First-principles data

At the PBE0-D3(BJ) level, the gas-phase reaction TiCl4(SMe2) → TiCl4 + Me2S shows a length of the Ti-S bond to the dissociating ligand before dissociation of 2.672 Å, a total Wiberg-Mayer bond order to the leaving ligand of 0.35, a relaxed force constant of the cleaved bond, before cleavage of 49 N/m, an atoms-in-molecules (AIM) charge on the leaving ligand in the reactant of 0.13 e and an electronic dissociation energy with fragments kept at their geometries in the reactant of 97 kJ/mol.
According to PBE0-D3(BJ), the gas-phase reaction Ti(OMe)3(SMe) → Ti(OMe)3 + SMe has a length of the Ti-S bond to the dissociating ligand before dissociation of 2.310 Å, a total Wiberg-Mayer bond order to the leaving ligand of 0.95, a relaxed force constant of the cleaved bond, before cleavage of 187 N/m, an atoms-in-molecules (AIM) charge on the leaving ligand in the reactant of -0.53 e and an electronic dissociation energy with fragments kept at their geometries in the reactant of 326 kJ/mol.
According to PBE0-D3(BJ), the gas-phase reaction Ti(SH)4 → Ti(SH)3 + SH has a length of the Ti-S bond to the dissociating ligand before dissociation of 2.269 Å, a total Wiberg-Mayer bond order to the leaving ligand of 1.10, a relaxed force constant of the cleaved bond, before cleavage of 204 N/m, an atoms-in-molecules (AIM) charge on the leaving ligand in the reactant of -0.47 e and an electronic dissociation energy with fragments kept at their geometries in the reactant of 326 kJ/mol.